Computed values

Task: estimate the GGA-PBEsol result for Cu2InGaO4 [P-3m1] (+2% uniaxial strain along [0001]).
Answer: length of lattice vector a 3.114 Å, length of lattice vector c 11.77 Å, mass per unit volume 6.309 g/cm3, average nearest-neighbour interatomic distance 1.919 Å, distance from indium to the closest atom in its first coordination shell 2.154 Å and longest In–neighbour distance in the first coordination sphere 2.154 Å

Q: What does GGA-PBEsol give for a 2D sheet of TaMoSe4?
A: The length of lattice vector a is 3.349 Å, the unit-cell edge length b is 5.811 Å, the average nearest-neighbour interatomic distance is 2.541 Å and the z_max − z_min of the atomic positions is 3.336 Å.

Task: estimate the PBE+U result for Gd2FeGa8 [P4/mmm].
Answer: length of lattice vector a 4.264 Å and length of lattice vector c 11.28 Å

Task: estimate the GGA-PBEsol result for rhombohedral CuGaSn2O6 [R3].
Answer: length of lattice vector a 5.326 Å, length of lattice vector c 13.89 Å, mass per unit volume 6.815 g/cm3 and average nearest-neighbour interatomic distance 2.002 Å

Task: estimate the GGA-PBEsol result for Zr2TiC [P63/mmc] (+1.6% biaxial strain in the (0001) plane).
Answer: length of lattice vector a 3.270 Å, length of lattice vector c 14.89 Å, mass per unit volume 5.835 g/cm3, average nearest-neighbour interatomic distance 2.488 Å, distance from zirconium to the closest atom in its first coordination shell 2.294 Å and longest Zr–neighbour distance in the first coordination sphere 2.294 Å

Q: What does GGA-PBE give for Mo4CrNiP6 [C2/m]?
A: The length of lattice vector a is 13.44 Å, the unit-cell edge length b is 3.216 Å, the length of lattice vector c is 8.418 Å and the angle β between the conventional lattice vectors a and c is 111.8 deg.

Q: What does r²SCAN give for monoclinic PtNi3Si4 [Pm]?
A: The length of lattice vector a is 5.235 Å, the unit-cell edge length b is 3.401 Å, the length of lattice vector c is 5.719 Å, the mass per unit volume is 7.884 g/cm3, the average nearest-neighbour interatomic distance is 2.301 Å and the angle β between the conventional lattice vectors a and c is 90.21 deg.

Q: What does GGA-PBEsol give for MoAl3 [I4/mmm] (+1.6% uniaxial strain along [110])?
A: The length of lattice vector a is 3.806 Å, the length of lattice vector c is 8.273 Å, the mass per unit volume is 4.903 g/cm3, the average nearest-neighbour interatomic distance is 2.670 Å, the distance from molybdenum to the closest atom in its first coordination shell is 2.670 Å and the longest Mo–neighbour distance in the first coordination sphere is 2.810 Å.

Task: estimate the rev-vdW-DF2 result for trigonal W3MoSe4Te4 [P3m1].
Answer: length of lattice vector a 3.416 Å, length of lattice vector c 27.18 Å, mass per unit volume 8.908 g/cm3 and average nearest-neighbour interatomic distance 2.628 Å

Q: What does GGA-PBEsol give for trigonal Ru7Ir3 [P3m1]?
A: The length of lattice vector a is 2.701 Å, the length of lattice vector c is 21.44 Å, the mass per unit volume is 15.74 g/cm3, the average nearest-neighbour interatomic distance is 2.632 Å, the distance from ruthenium to the closest atom in its first coordination shell is 2.598 Å and the longest Ru–neighbour distance in the first coordination sphere is 2.701 Å.

Q: What does GGA-PBEsol give for monoclinic GeSi3O8 [P2/m] ([100] axis strained uniaxially by +1%)?
A: The length of lattice vector a is 4.290 Å, the unit-cell edge length b is 2.730 Å, the length of lattice vector c is 8.482 Å, the mass per unit volume is 4.763 g/cm3, the average nearest-neighbour interatomic distance is 1.792 Å and the distance from silicon to the closest atom in its first coordination shell is 1.773 Å.

Q: What does GGA-PBEsol give for tetragonal PbSnO2S [I4mm]?
A: The length of lattice vector a is 3.686 Å, the length of lattice vector c is 12.30 Å, the mass per unit volume is 7.753 g/cm3 and the average nearest-neighbour interatomic distance is 2.355 Å.

Q: What does r²SCAN give for Sc2TaVO8 [I-4] (-3% biaxial strain in the (001) plane)?
A: The length of lattice vector a is 4.787 Å, the length of lattice vector c is 10.80 Å, the mass per unit volume is 6.037 g/cm3, the average nearest-neighbour interatomic distance is 1.846 Å, the distance from oxygen to the closest atom in its first coordination shell is 1.716 Å and the longest O–neighbour distance in the first coordination sphere is 2.231 Å.

Task: estimate the GGA-PBEsol result for monoclinic TiNiGe2Si2 [C2] (at p = 20 GPa).
Answer: length of lattice vector a 4.589 Å, unit-cell edge length b 7.700 Å, length of lattice vector c 4.805 Å, mass per unit volume 6.822 g/cm3, average nearest-neighbour interatomic distance 2.484 Å and distance from titanium to the closest atom in its first coordination shell 2.474 Å

Q: What does GGA-PBEsol give for HfWTi2O8 [C222] (+3% biaxial strain in the (001) plane)?
A: The length of lattice vector a is 5.684 Å, the unit-cell edge length b is 10.03 Å, the length of lattice vector c is 5.308 Å, the mass per unit volume is 6.428 g/cm3, the average nearest-neighbour interatomic distance is 1.969 Å and the distance from titanium to the closest atom in its first coordination shell is 1.961 Å.

Task: estimate the GGA-PBEsol result for orthorhombic Pd3Ru2PtSi3 [Amm2] (+1% isotropic strain within the (001) plane).
Answer: length of lattice vector a 3.724 Å, unit-cell edge length b 10.82 Å, length of lattice vector c 6.253 Å, mass per unit volume 10.55 g/cm3, average nearest-neighbour interatomic distance 2.406 Å and distance from platinum to the closest atom in its first coordination shell 2.361 Å

Q: What does r²SCAN give for tetragonal Ga2AsBi [P-4m2] (at p = 0.5 GPa)?
A: The length of lattice vector a is 5.257 Å, the length of lattice vector c is 3.254 Å, the mass per unit volume is 7.819 g/cm3, the average nearest-neighbour interatomic distance is 2.720 Å, the distance from bismuth to the closest atom in its first coordination shell is 2.879 Å and the longest Bi–neighbour distance in the first coordination sphere is 3.352 Å.

Task: estimate the LDA result for monoclinic Mn2P2O7 [P21/c] (+0.8% isotropic strain within the (001) plane) (remark: not the ground state).
Answer: length of lattice vector a 4.540 Å, unit-cell edge length b 10.20 Å, length of lattice vector c 5.247 Å, mass per unit volume 3.911 g/cm3, average nearest-neighbour interatomic distance 1.633 Å and distance from manganese to the closest atom in its first coordination shell 2.084 Å
Experimentally, unstrained Mn2P2O7 (C2/m) has a density of 3.71 g/cm³.

Q: What does r²SCAN give for tetragonal Ge2STe [P4/mmm]?
A: The length of lattice vector a is 4.048 Å, the length of lattice vector c is 5.727 Å, the mass per unit volume is 5.396 g/cm3 and the average nearest-neighbour interatomic distance is 2.862 Å.

Task: estimate the LDA result for rhombohedral TaNbC2 [R-3m].
Answer: length of lattice vector a 3.119 Å, length of lattice vector c 15.30 Å, mass per unit volume 11.52 g/cm3, average nearest-neighbour interatomic distance 2.202 Å, distance from carbon to the closest atom in its first coordination shell 2.197 Å and longest C–neighbour distance in the first coordination sphere 2.215 Å

Q: What does r²SCAN give for cubic Cs4CdPb3Br12 [Im-3m]?
A: The length of lattice vector a is 11.68 Å, the mass per unit volume is 4.635 g/cm3 and the average nearest-neighbour interatomic distance is 3.122 Å.

Q: What does PBE+U give for LiFeTaO4 [P4122]?
A: The length of lattice vector a is 6.302 Å and the length of lattice vector c is 8.278 Å.

Task: estimate the GGA-PBE result for tetragonal MgNb2O6 [P-421m] ([110] axis strained uniaxially by +1.5%).
Answer: length of lattice vector a 4.797 Å, length of lattice vector c 9.324 Å, mass per unit volume 4.739 g/cm3, average nearest-neighbour interatomic distance 1.939 Å, distance from oxygen to the closest atom in its first coordination shell 1.835 Å and longest O–neighbour distance in the first coordination sphere 2.243 Å
As measured, unstrained MgNb2O6 (magnocolumbite, Pbcn) has a density of 4.99 g/cm³.

Q: What does GGA-PBEsol give for tetragonal NaSr2SiI [P4mm] ([001] axis strained uniaxially by -2%)?
A: The length of lattice vector a is 6.081 Å, the length of lattice vector c is 5.574 Å, the mass per unit volume is 2.845 g/cm3, the average nearest-neighbour interatomic distance is 3.000 Å, the distance from strontium to the closest atom in its first coordination shell is 3.060 Å and the longest Sr–neighbour distance in the first coordination sphere is 3.416 Å.

Q: What does GGA-PBEsol give for rhombohedral SnSi4C5 [R3m] (+3.6% isotropic strain within the (11-20) plane)?
A: The length of lattice vector a is 3.251 Å, the length of lattice vector c is 40.62 Å, the mass per unit volume is 3.995 g/cm3, the average nearest-neighbour interatomic distance is 1.950 Å, the distance from silicon to the closest atom in its first coordination shell is 1.900 Å and the longest Si–neighbour distance in the first coordination sphere is 1.998 Å.

Task: estimate the GGA-PBE result for Ba2SrZr2SnO9 [P3m1] (at 8 GPa).
Answer: length of lattice vector a 5.841 Å, length of lattice vector c 7.143 Å, mass per unit volume 6.352 g/cm3, average nearest-neighbour interatomic distance 2.227 Å, distance from oxygen to the closest atom in its first coordination shell 2.050 Å and longest O–neighbour distance in the first coordination sphere 2.076 Å

Task: estimate the PBE+D3(BJ) result for CdSbSnI [Pmmn] (at 1 GPa).
Answer: length of lattice vector a 4.193 Å, unit-cell edge length b 4.262 Å, length of lattice vector c 13.05 Å, mass per unit volume 6.834 g/cm3, average nearest-neighbour interatomic distance 3.049 Å and distance from tin to the closest atom in its first coordination shell 3.082 Å

Q: What does GGA-PBEsol give for orthorhombic Nb2VN3 [Immm]?
A: The length of lattice vector a is 3.031 Å, the unit-cell edge length b is 4.307 Å, the length of lattice vector c is 9.096 Å, the mass per unit volume is 7.796 g/cm3 and the average nearest-neighbour interatomic distance is 2.116 Å.

Task: estimate the r²SCAN result for GeSb2Se2Te2 [Imm2] (at 1 GPa).
Answer: length of lattice vector a 5.764 Å, unit-cell edge length b 5.988 Å, length of lattice vector c 11.89 Å, mass per unit volume 5.900 g/cm3, average nearest-neighbour interatomic distance 2.688 Å and distance from selenium to the closest atom in its first coordination shell 2.419 Å

Task: estimate the GGA-PBE result for monoclinic PdNiGe2 [P21/m] (+1.5% isotropic strain within the (010) plane).
Answer: length of lattice vector a 5.695 Å, unit-cell edge length b 3.466 Å, length of lattice vector c 6.195 Å, mass per unit volume 8.431 g/cm3, average nearest-neighbour interatomic distance 2.427 Å and distance from palladium to the closest atom in its first coordination shell 2.531 Å

Q: What does GGA-PBEsol give for monoclinic RbFePBr [Cc] ([001] axis strained uniaxially by +1%) (remark: doubtful)?
A: The length of lattice vector a is 7.293 Å, the unit-cell edge length b is 11.79 Å, the length of lattice vector c is 5.290 Å, the mass per unit volume is 3.951 g/cm3, the average nearest-neighbour interatomic distance is 2.484 Å and the distance from rubidium to the closest atom in its first coordination shell is 3.397 Å.

Q: What does r²SCAN give for NbWGeSi3 [Cm]?
A: The length of lattice vector a is 8.686 Å, the unit-cell edge length b is 3.270 Å, the length of lattice vector c is 6.555 Å, the mass per unit volume is 8.337 g/cm3, the average nearest-neighbour interatomic distance is 2.640 Å and the angle β between the conventional lattice vectors a and c is 111.9 deg.